- ScSiO (R-3m): MS1 onset of the high-absorption region (α ≥ 10/μm) 1.815 eV, reflectance at 589 nm 35.54 %, refractive index at 589 nm 3.656, k (589 nm) 1.004, refractive index at 193 nm 1.843, k (193 nm) 1.928
- Pb4CdS5 (I4/mmm): HSE06 onset of the high-absorption region (α ≥ 10/μm) 2.248 eV, reflectance at 589 nm 36.60 %, refractive index at 589 nm 4.026, k (589 nm) 0.375, refractive index at 193 nm 1.104, k (193 nm) 1.847